First-principles data

Q: What does PBEsol on rescaled r2SCAN geometries give for a free-standing 1.91 nm thick (110) film of OsAl (Pm-3m) (9 atomic layers, 300 K, current along [001]) (remark: not checked against measurements)?
A: The width-normalized ballistic conductance at ΔEF = -0.2 eV is 29.7 G₀/nm, the width-normalized ballistic conductance at ΔEF = -0.1 eV is 28.2 G₀/nm, the width-normalized ballistic conductance at ΔEF = +0.1 eV is 26.6 G₀/nm and the width-normalized ballistic conductance at ΔEF = +0.2 eV is 25.2 G₀/nm.

Task: estimate the r2SCAN+rVV10 result for a surface O atom (bonded to H and 2 Hf, and to Hf of the adsorbate; 0.2 Å above the adsorbate-free surface's top heavy atom) beside intact adsorbed HfCp(NMe2)3 on hydroxylated (001) surface of monoclinic HfO2 with 7.6 bridging OH groups per nm² (coverage 0.95 per nm²) (remark: partly dissociated, with a bond stretched by over 18%; at best metastable, as a reacted form is lower).
Answer: d(O–H) 0.97 angstrom, shortest O–Hf bond length 2.26 angstrom, distance from O to its farthest bonded Hf neighbor 2.30 angstrom and r(O_surf–Hf_ads) 2.41 angstrom

Q: What does r2SCAN+rVV10 give for the etch step (*O)2SiF2 + HCl(g) → (*O)SiClF2 + *OH (HCl breaking the Si-O back bond; once the site has reacted with 1 HF) on amorphous SiO2 with a surface F coverage of 4.1 nm⁻² (at the Si that starts bonded to F at 1.56, F at 1.57, O at 1.60 and O at 1.60 Å, whose 1.60 Å bond breaks, 1.45 nm² cell) (remark: not checked against measurements; one patch of a glass that a learned potential made; one site of one small amorphous model; the surface is metastable, as it has a lower form)?
A: The E_ads = E(surface + reactant) − E(surface) − E(reactant) is -0.26 eV, the E_rxn (product minus isolated reactants) is 0.14 eV and the reaction energy from separated reactants to product at the most favorable site found is -0.17 eV.

Q: What does HSE06 ΔSCF on r2SCAN+rVV10 geometries give for an N atom (in C6H19AlN3; bonded to 2 C and Al; accepting an H bond from O) of reacted Al(NMe2)3 (turned into C6H19AlN3 (with H from the slab, on O)) on Si(100)-(2×1) with every dimer capped by one OH and one H, the OH groups aligned on one side of the row (coverage 0.85 per nm²) (remark: its lab check passed, but had no case like this; the surface is metastable, as it has a lower form; other products may be lower)?
A: The N 1s binding energy (referenced to the vacuum level of the adsorbate-free surface, calibrated to one measured line) is 402.74 eV.